With DFT (LDA), we obtain for the calcium indium oxide Ca3InO (#221) (external pressure of 2 GPa) a density of states within about 0.2 eV of the Fermi level of 0.759 states/eV per atom. With DFT-r2SCAN, we obtain for Nb2TaCN2 (#38) a density of states within about 0.2 eV of the Fermi level of 0.448 states/eV per atom, a Drude plasma energy (mean over directions) of 3.731 eV and a resistivity times mean free path, ρλ (mean over directions) of 13.51 10⁻¹⁶ Ω m². With DFT-HSE06, we obtain for barium disilicide (#141) a density of states within about 0.2 eV of the Fermi level of 0.267 states/eV per atom. With HISS, we obtain for the cerium palladium arsenide CePdAs (#194) a density of states within about 0.2 eV of the Fermi level of 0.250 states/eV per atom, a spin polarisation near the Fermi level of 42.67 % and a largest spin moment on one atom of 1.001 μB. Calculations on intermetallic Ca2Au3 (#164) (at the lattice parameters of Ca2Cu3) with DFT-r2SCAN yield a density of states within about 0.2 eV of the Fermi level of 0.348 states/eV per atom, a Drude plasma energy (mean over directions) of 3.675 eV, a Drude plasma energy (in the basal plane) of 3.814 eV, a Drude plasma energy (along c) of 3.380 eV, a resistivity times mean free path, ρλ (mean over directions) of 23.39 10⁻¹⁶ Ω m² and a resistivity times mean free path, ρλ (in the basal plane) of 22.64 10⁻¹⁶ Ω m². Calculations on ErFe2Si2 (I4/mmm) with rev-vdW-DF2+U (remark: doubtful) yield a density of states within about 0.2 eV of the Fermi level of 0.979 states/eV per atom. With DFT-PBEsol, we obtain for the hafnium ruthenium germanide HfRu2Ge (#225) a density of states within about 0.2 eV of the Fermi level of 0.096 states/eV per atom, a shear modulus (Hill average) of 108.0 GPa, a Young's modulus (Hill average) of 281.4 GPa, an elastic constant C11 of 405.8 GPa, an elastic constant C12 of 154.1 GPa and an elastic constant C44 of 97.47 GPa. Calculations on alpha-Sn (Fd-3m) with optB88-vdW yield a density of states within about 0.2 eV of the Fermi level of 0.094 states/eV per atom. With DFT-PBEsol, we obtain for indium(I) sulfide (#63) ((001) in-plane biaxial strain of -3%) a density of states within about 0.2 eV of the Fermi level of 0.242 states/eV per atom and a mean in-plane stress, positive in tension of -4.861 GPa. With DFT (LDA), we obtain for intermetallic CuAu2Zn (#119) a density of states within about 0.2 eV of the Fermi level of 0.303 states/eV per atom and a mean Fermi velocity of 11.01 10⁵ m/s. With N12, we obtain for intermetallic Zr2AuAl2 (#127) a density of states within about 0.2 eV of the Fermi level of 0.367 states/eV per atom. Calculations on intermetallic LaFe2Ga2 (#139) with PBEsol+SOC yield a density of states within about 0.2 eV of the Fermi level of 0.819 states/eV per atom, a largest spin moment on one atom of 2.100 μB and a largest orbital moment on one atom, in size of 0.081 μB. Calculations on intermetallic Pd2CuSn (#139) ((010) in-plane biaxial strain of -3%) with DFT-PBEsol yield a density of states within about 0.2 eV of the Fermi level of 0.347 states/eV per atom, a mean Fermi velocity of 8.800 10⁵ m/s and a mean in-plane stress, positive in tension of -4.054 GPa. Calculations on molybdenum diarsenide (#12) ((001) in-plane biaxial strain of +1.6%, no out-of-plane cell relaxation) with DFT (LDA) yield a density of states within about 0.2 eV of the Fermi level of 0.413 states/eV per atom. With DFT-PBEsol, we obtain for intermetallic RuAgZn2 (#123) (at the lattice parameters of RuCuZn2) a density of states within about 0.2 eV of the Fermi level of 0.355 states/eV per atom, a Drude plasma energy (mean over directions) of 5.308 eV, a Drude plasma energy (in the basal plane) of 5.648 eV, a Drude plasma energy (along c) of 4.552 eV, a resistivity times mean free path, ρλ (mean over directions) of 11.29 10⁻¹⁶ Ω m² and a resistivity times mean free path, ρλ (in the basal plane) of 9.677 10⁻¹⁶ Ω m². With DFT-PBEsol, we obtain for Pb2GeSi5 (#156) (at the lattice parameters of Sn2GeSi5) a density of states within about 0.2 eV of the Fermi level of 0.153 states/eV per atom. With DFT (LDA), we obtain for Cu2GeSe2Te (Imm2) a density of states within about 0.2 eV of the Fermi level of 0.087 states/eV per atom. Calculations on intermetallic Mg3PtPd2 (#123) with DFT-PBEsol (remark: doubtful) yield a density of states within about 0.2 eV of the Fermi level of 0.219 states/eV per atom. Calculations on TaTi2S5Se (#156) (external pressure of 6 GPa) with MS1 yield a density of states within about 0.2 eV of the Fermi level of 0.288 states/eV per atom. With DFT-HSE06, we obtain for the tantalum ruthenium germanide TaRu3Ge2 (#123) a density of states within about 0.2 eV of the Fermi level of 0.381 states/eV per atom. Calculations on the palladium nickel silicide Pd2NiSi6 (#164) with rSCAN yield a density of states within about 0.2 eV of the Fermi level of 0.309 states/eV per atom. Calculations on SrPd2Al (Pmmn) with r²SCAN+rVV10 yield a density of states within about 0.2 eV of the Fermi level of 0.343 states/eV per atom. Calculations on Al2Ga2N3P (#156) (external pressure of 5 GPa) with MS2 yield a density of states within about 0.2 eV of the Fermi level of 0.053 states/eV per atom. Calculations on Sn2GePb5 (#6) ((001) in-plane biaxial strain of +4.5%, no out-of-plane cell relaxation) with DFT-r2SCAN yield a density of states within about 0.2 eV of the Fermi level of 0.249 states/eV per atom, an energy relative to the unstrained cell of 34.93 meV/atom and a mean in-plane stress, positive in tension of 2.938 GPa.